CaPd2PtB (P4mm) was studied in r2SCAN, where its intraband plasma frequency equals 4.88 eV, its Fermi-surface rms average of vF equals 7.26 ×10⁵ m/s, its ρ0λ product equals 15.5 ×10⁻¹⁶ Ω m², its minimum plasma frequency equals 4.07 eV, its largest intraband plasma frequency equals 6.18 eV and its product of bulk resistivity and mean free path (ρ0λ) along the optimal axis equals 9.47 ×10⁻¹⁶ Ω m².

Within r2SCAN, Sr2MnPt3Si4 (P-4m2, tetragonal) is found to have a total magnetic moment per atom of 0.35 Bohr magnetons per atom.